{"compound": "initially bare Si0.5Ge0.5(100), with buckled dimers (p(2×2)), after adsorbing 13.1 Br per nm²", "system": "removal of one surface atom as GeBr4(g), periodic surface cell, 1.23 nm² in area", "method": "rev-vdW-DF2//r²SCAN+rVV10", "remark": "not checked against measurements; a rebuilt layer, which a real surface needn't reach; an upper bound; one random arrangement of the alloy", "minimum removal energy over the sites sampled, any ligands coming from the surface [eV]": 1.60}
{"compound": "gas-phase reaction [AgMe]2 → 2 AgMe", "method": "a collision-limit estimate on ωB97M-V//PBE0-D3(BJ)", "remark": "not checked against measurements", "log10 of the upper-bound first-order rate constant (s⁻¹) in the high-pressure limit at 200 °C": 6.9, "log10 of the upper-bound first-order rate constant (s⁻¹) in the high-pressure limit at 300 °C": 8.5, "log10 of the upper-bound first-order rate constant (s⁻¹) in the high-pressure limit at 400 °C": 9.5}
{"compound": "bare W(110)", "system": "tetraisopropoxohafnium adsorbed, 1.48 nm² cell, gas at 10 Pa", "method": "transition-state theory on rev-vdW-DF2//r²SCAN+rVV10", "remark": "this method missed its lab check on desorption", "common logarithm of the fraction of sites occupied by the intact molecule at equilibrium at 250 °C, disregarding reactions": 0.0}
{"compound": "zirconium-alloyed rutile TiO₂ containing 1 Zr in place of Ti per 8 formula units", "system": "(001) film, 0% epitaxial strain, C2/m structure", "method": "LDA", "remark": "not checked against measurements", "E(strained) − E(stress-free) [meV per formula unit]": 0.0, "½(σ_11 + σ_22) in the film plane (positive when tensile) [GPa]": 0.0}
{"compound": "tetragonal (P42/nmc) phase of ZrO₂ with cation-site Ga on 12.5% of cation sites and anion-site F on 6.25% of anion sites", "system": "fully relaxed Zr₂₈Ga₄O₆₀F₄ supercell, one special quasi-random structure", "method": "r²SCAN", "remark": "the same calculation in r2SCAN+rVV10 missed its lab check", "ΔE relative to the polar Pca2_1 phase [meV per formula unit]": -8.9}
{"compound": "Cu", "space_group": "Fm3̄m, cubic", "system": "free-standing 0.89 nm thick (100) film, 5 ML, T = 300 K, I ∥ [001]", "method": "r²SCAN", "remark": "not checked against measurements", "conductance per unit width in the ballistic limit (Fermi energy shifted by -0.2 eV) [G₀/nm]": 10.9, "conductance per unit width in the ballistic limit (Fermi energy shifted by -0.1 eV) [G₀/nm]": 11.3, "conductance per unit width in the ballistic limit (Fermi energy shifted by +0.1 eV) [G₀/nm]": 12.4, "conductance per unit width in the ballistic limit (Fermi energy shifted by +0.2 eV) [G₀/nm]": 12.9}
{"compound": "amorphous Ta₂O₅ surface bearing 4.7 OH groups per nm²", "system": "reaction O-H* + Ru(C6H6)(chd) → O-Ru(chd)(C6H6·H)* (Ru(C6H6)(chd) = (benzene)(1,3-cyclohexadiene)ruthenium), 1.27 nm² of surface per supercell", "method": "optB88-vdW//r²SCAN+rVV10", "remark": "r2SCAN+rVV10 missed its lab check on barriers; a lower path may exist; one patch of a glass that a learned potential made; the slab has a lower form", "barrier height measured from the adsorbed state [eV]": 1.39, "E_TS relative to the separated reactants [eV]": 0.00}
{"compound": "H/diamond(111) (one H on each outermost C)", "system": "band of the bend of CH bonded to three C (mixed with the motion of the slab's own bonds; 32 modes per cell), computational cell 0.9 nm² in area", "method": "rev-vdW-DF2", "remark": "not checked against measurements", "infrared band strength per cell for out-of-plane polarisation [km/mol]": 0.0}
{"compound": "indium arsenide InAs", "system": "tantalum replacing indium (Ta_{In}), q = +2, no scattering by free electrons or holes", "method": "PBEsol (partly with r²SCAN force constants) + T-matrix and Boltzmann transport", "remark": "the same calculation in r2SCAN missed its lab check on dopants that give free carriers; the defect's scattering is probably a little low; the change in the bonds probably reaches beyond the atoms calculated; from a small supercell, whose images affect the defect strongly; the host's gap nearly or wholly closes in this functional", "defect concentration for a 10% reduction in lattice thermal conductivity at 300 K [per cm³]": 8.2e+18, "defect concentration for a 50% reduction in lattice thermal conductivity at 300 K [per cm³]": 1.2e+20}
{"compound": "YAG (Y₃Al₅O₁₂)", "space_group": "Ia3̄d, cubic", "system": "indium replacing aluminum (In_{Al}), substitutional site 16a, coordination number 6 with O ligands, mean bond length at the site 1.92 Å", "method": "DD-RSH-CAM", "remark": "this charge state isn't settled", "nearest-neighbour In–O distance, charge state +2 [Å]": 2.00, "In off-site displacement, q = +2 [Å]": 0.34, "nearest-neighbour In–O distance, charge state +1 [Å]": 2.11, "In off-site displacement, q = +1 [Å]": 0.02, "nearest-neighbour In–O distance, charge state 0 [Å]": 2.11, "In off-site displacement, q = 0 [Å]": 0.00}
{"compound": "monoclinic HfO₂", "system": "interstitial nitrogen atom (Nᵢ), charge 0, spin 1/2, about C1 symmetry, nucleus: O with 1 N at 1.39 Å and 3 Hf at 2.17 to 2.30 Å, 1.39 Å from the atom with the most spin", "method": "r²SCAN on HSE06 geometries", "¹⁷O nuclear quadrupole coupling e²Qq/h [MHz]": -9.79, "N↑ − N↓ in the atom's Voronoi cell [electrons]": 0.186}
{"compound": "Ga-Zn-O in the amorphous phase (Ga:Zn at. ratio 1:1)", "system": "O atom (bonded to 1 Ga and 3 Zn; 2.96 Å from the defect) at an O vacancy (charge +2; the missing O was bonded to 1 Ga and 3 Zn; nearest metals Ga at 2.1 Å, Zn at 2.2 Å, Zn at 2.2 Å, Zn at 2.2 Å and Ga at 3.0 Å)", "method": "HSE06 on r²SCAN geometries", "remark": "such values missed their lab check; a learned potential made the glass; includes a lasting rearrangement of the glass; the sign means little, as η is near 1", "NQCC C_Q for ¹⁷O [MHz]": -2.01}
{"compound": "surface reaction CCCC* → 2 C2* over the Si-terminated (112) plane of tetragonal MoSi₂", "method": "harmonic transition-state theory on RPBE//rev-vdW-DF2", "remark": "the saddle has no imaginary mode on a rigid slab; the surface itself rearranges; the barrier may be too low, as DFT didn't follow the whole path", "base-10 logarithm of the forward reaction rate constant in s⁻¹ at 200 °C": -4.8, "base-10 logarithm of the forward reaction rate constant in s⁻¹ at 300 °C": -1.5, "base-10 logarithm of the forward reaction rate constant in s⁻¹ at 400 °C": 0.9, "log₁₀(k_−1/s⁻¹), reverse step, per site with θ = 1 for each reacting adsorbate, T = 300 °C": 4.6}
{"compound": "elementary step CCHC* + * → CCC* + H* on Al₃Ti(110) with Al termination", "method": "harmonic transition-state theory on rev-vdW-DF2", "remark": "this method missed its lab check on barriers", "base-10 logarithm of the forward reaction rate constant in s⁻¹ at 200 °C": -0.7, "base-10 logarithm of the forward reaction rate constant in s⁻¹ at 300 °C": 1.8, "base-10 logarithm of the forward reaction rate constant in s⁻¹ at 400 °C": 3.5, "log₁₀(k_−1/s⁻¹), reverse step, per site with θ = 1 for each reacting adsorbate, T = 300 °C": 0.2}
{"compound": "amorphous Ga2O3", "system": "O atom (neighbours Ga at 1.84 Å (which has 4 O), Ga at 1.87 Å (4 O), Ga at 2.08 Å (5 O); 3.33 Å from the defect) at an O vacancy (charge +2; the missing O was bonded to 3 Ga; nearest metals Ga at 2.2 Å, Ga at 2.3 Å, Ga at 2.7 Å, Ga at 3.3 Å and Ga at 3.8 Å)", "method": "LAK with a full core hole on r²SCAN geometries", "remark": "such values missed their lab check; a learned potential made the glass", "change in oxygen K-edge X-ray absorption onset energy from that of the same atom without the defect [eV]": 0.60, "shift in the center of gravity of the O K-edge absorption relative to the same atom without the defect [eV]": -0.16}
{"compound": "non-crystalline In–Ga–Zn oxide with [In]:[Ga]:[Zn] = 1:3:6", "system": "Zn atom (bonded to 4 O; 3.25 Å from the defect) at an O vacancy holding one H (charge +1; as H on metal; the missing O was bonded to 1 Ga and 3 Zn; nearest metals Zn at 1.7 Å, Zn at 1.9 Å, Zn at 2.2 Å, Ga at 2.9 Å and Zn at 2.9 Å)", "method": "r²SCAN", "remark": "not checked against measurements; a learned potential made the glass; without the cell's charged background, about 0.2 eV higher per unit of positive charge; with the core hole its sign may differ", "initial-state chemical shift of the Zn 1s binding energy from its mean in the defect-free film [eV]": 0.50, "initial-state ΔBE(Zn 1s) vs. the same atom without the defect [eV]": 0.38}
{"compound": "c-BN", "system": "silicon–vacancy defect pair (Si_{B}–V_{N}), charge -2, atom: Si with 3 B at 1.94 Å and 3 N at 2.04 Å, part of the defect", "method": "r²SCAN", "net Bader charge on Si in the ground state [e]": 2.63}
{"compound": "O at the asymmetric 52.2° grain boundary (3 -4 0)/(2 -11 10) (Σ75) in CsCl-type NiAl", "system": "lowest arrangement found, 1.63 solute atoms per nm²", "method": "LAK + Landauer transport", "remark": "the same calculation in r2SCAN missed its lab check on pure metals' clean boundaries; the solute changed the boundary's structure; a lower structure may exist; may depend on the cell's size; may not be converged", "solute-induced increase in specific grain boundary resistance [fΩ m²]": 0.161, "area-normalized resistance [fΩ m²]": 0.938, "average probability that an electron coming from the (3 4̄ 0) grain is reflected [%]": 48.9, "average probability that an electron coming from the (2 1̄1 10) grain is reflected [%]": 49.4, "Landauer G/A [×10¹⁵ S/m²]": 0.5237}
{"compound": "bcc W(110) / 4 atomic planes of Mo2N (fcc metal with ordered N in half of its octahedral holes)(001) / bcc W(110) junction", "system": "layers given from bottom to top, coincidence supercell of 8:3:8 surface cells, strain ≤ 2.7%, close-packed directions rotated by 8° then 8° from one crystal to the next", "method": "GGA-PBEsol", "remark": "the same calculation in r2SCAN missed its lab check; an idealized interface; a layer is distorted or partly rebuilt", "work of adhesion between the Mo₂N and the upper W [J/m^2]": 4.73}
{"compound": "Si", "system": "sulfur on a lattice site (S_{Si}), charge +1, spin 1/2, about C3v symmetry, nucleus: Si with 3 Si at 2.35 Å and 1 S at 2.45 Å, with the most spin, mean of 3 alike", "method": "r²SCAN on HSE06 geometries", "remark": "the isotropic part lacks core polarization", "²⁹Si isotropic hyperfine coupling constant [MHz]": -39.2, "b(²⁹Si) (A∥ = a + 2b) [MHz]": -12.8}
{"compound": "AlN(10-10), with one OH on each top Al and one H on each top N, after adsorbing 6.5 HF per nm²", "system": "periodic surface cell, 0.93 nm² in area", "method": "r²SCAN+rVV10", "remark": "a rebuilt layer, which a real surface needn't reach; the starting surface has a lower form", "mean Bader charge before modification of surface Al bonded to 2 F of the added atoms [e]": 2.52, "mean QTAIM (Bader) atomic charge of surface Al in the modified surface, 2 added F attached [e]": 2.57, "mean Al–N back-bond length before modification, for back bonds that stay intact, surface Al bonded to 2 of the added F [Å]": 1.891, "mean Al–N back-bond length after modification, intact back bonds of surface Al bonded to 2 added F [Å]": 1.971}
{"compound": "low-density amorphous InGaZnO₄ (mass density 4.75 g/cm³) containing an H_i defect", "system": "charge -1 (hydroxyl), O–Zn bond lengths 1.94 and 2.13 Å, O–In 2.17 Å, H to next O 2.45 Å", "method": "r²SCAN", "remark": "a learned potential made the glass; this method's wavenumbers just missed their lab check", "O-H stretching frequency in the harmonic approximation [1/cm]": 3648, "O-H bond length [Å]": 0.972, "Bader charge of the hydrogen atom [e]": 0.60}
{"compound": "amorphous SiO₂ surface bearing 4.1 OH groups per nm²", "system": "reaction O-[C2H6ClSi]* + HfCl4 → O-HfCl3* + [C2H6ClSi]Cl at a full inhibitor layer of dichlorodimethylsilane (bound by SiMe2Cl2 + H* → SiC2H6Cl* + HCl; 2.8 per nm²), surface cell area 1.45 nm², p = 10 Pa", "method": "transition-state theory on ωB97M-V//r²SCAN+rVV10", "remark": "not checked against measurements; one patch of a glass that a learned potential made; the slab has a lower form; with estimated vibrations", "base-10 logarithm of the unimolecular rate constant from the adsorbed state in s⁻¹ at 250 °C": -4.9}
{"compound": "gas-phase ion-pair formation e⁻ + GeMe3(CH2Ph) → GeMe3⁺ + CH2Ph⁻ + e⁻", "method": "B2GP-PLYP-D3(BJ)//ωB97X-D3(BJ)", "remark": "not checked against measurements", "0 K thermochemical limit for the reaction [eV]": 8.43}